DFT results

| Formula | System | Theory | Remark | C_Q(¹⁷O) [MHz] |
|---|---|---|---|---|
| amorphous oxide of In and Ga in the atomic ratio 1:1 | O atom (bonded to 5 In at 2.21 to 2.55 Å), defect-free, quenched sample 5 | HSE06 on r²SCAN geometries | such values missed their lab check; a learned potential made the glass | 1.89 |
| amorphous oxide of In and Zn in the atomic ratio 5:1 | O atom (bonded to 3 In and 1 Zn; 3.24 Å from the defect) at an O vacancy holding two H (charge +2; as one H on metal and a hydroxyl; the missing O was bonded to 3 In; nearest metals In at 2.0 Å, In at 2.3 Å, In at 2.7 Å, Zn at 2.8 Å and In at 3.5 Å) | HSE06 on r²SCAN geometries | such values missed their lab check; a learned potential made the glass | -2.82 |